melilite-type Sr2MgSi2O7 (001) surface by r²SCAN+rVV10 => electron affinity (semilocal DFT) -1.72 eV, semilocal ionization energy 3.49 eV
Mg4Hg3Ga (110) surface [#123] by BEEF-vdW, on RPBE's structures (remark: relaxed again to a volume 9% larger than its try's) => E_ads(Cl) from BEEF-vdW -1.677 eV
orthorhombic YF3 [#62], Na-for-Y substitution (NaY) by the study of a defect (r²SCAN, along one configuration coordinate) => defect emission linewidth (FWHM) at T = 300 K 1.02 eV, Huang-Rhys factor of the defect 49.1
AgCuCdSiTe4 [#82], Cr-for-Si substitution (CrSi) by the study of a defect (r²SCAN+rVV10, against HSE06's band edges) => defect formation energy E_f (EF at midgap, most favorable chemical potentials) 1.33 eV
Zr2Co2Ga [#71] by r2SCAN meta-GGA => bulk elastic modulus 142 GPa
TiMnIr2 [#123] by r2SCAN meta-GGA => average energy of a set of vacancies 2.21 eV
Mg2ZnO3 [#36], atoms: as cut by G0W0@r²SCAN => calculated G₀W₀ gap 5.35 eV
GeSeS [#24] by G0W0@r²SCAN => calculated G₀W₀ gap 3.16 eV